First-principles data

Crystal  Functional  Remark  Result
Σ31 (651)[-111] symmetric tilt grain boundary in CsCl-type NiAl  r²SCAN  not checked against measurements; a lower structure may exist; may depend on the cell's size  interfacial energy of the grain boundary 1.191 J m-2; excess volume per area, ΔV/A 0.18 Å
asymmetric 33.6° grain boundary (-2 -13 5)/(-3 -3 2) (Σ33) in L12 Al3Sc  RPBE  not checked against measurements; a lower structure may exist  interfacial energy of the grain boundary 1.02 J m-2
hcp-Re symmetric tilt GB, GB plane (11-24), tilt axis [1-100]  RPBE  the same calculation in r2SCAN missed its lab check  specific grain boundary energy 1.580 J m-2
Σ3 (77-8)/(-1-14) [1-10] asymmetric tilt GB in bcc Mo  r²SCAN  this method missed its lab check  specific grain boundary energy 0.998 J m-2; GB excess volume per unit area 0.10 Å
the Σ21 (4-21)[11-2] symmetric tilt grain boundary in rock-salt TaC  r²SCAN  not checked against measurements  specific grain boundary energy 2.604 J m-2; GB excess volume per unit area 0.45 Å
Σ39 (752)[-111] symmetric tilt grain boundary in fcc Rh  PBEsol  the same calculation in r2SCAN missed its lab check  specific grain boundary energy 1.747 J m-2
Σ11 (441)/(-2-25)[1-10] asymmetric tilt grain boundary in diamond-cubic Si  HSE06  not checked against measurements  specific grain boundary energy 0.717 J m-2
the asymmetric 43.2° grain boundary (5 -8 4)/(-10 -2 1) (Σ35) in L12 Al3Li  r²SCAN  not checked against measurements  interfacial energy of the grain boundary 0.62 J m-2
Σ3 (77-2)/(1 1 10) [1-10] asymmetric tilt GB in bcc Nb  PBEsol  the same calculation in r2SCAN missed its lab check  specific grain boundary energy 0.972 J m-2
Σ5 (430)_1/(100)_2 ATGB (rotation axis [001]) in FCC Ag  PBEsol  the same calculation in r2SCAN missed its lab check  specific grain boundary energy 0.668 J m-2
rutile SnO2 (331)[1-10] symmetric tilt grain boundary  r²SCAN  not checked against measurements; a lower structure may exist  specific grain boundary energy 1.858 J m-2; GB excess volume per unit area 0.56 Å
hcp Ru (22-43)[1-100] symmetric tilt boundary  r²SCAN  this method missed its lab check  interfacial energy of the grain boundary 2.12 J m-2; excess volume per area, ΔV/A 0.30 Å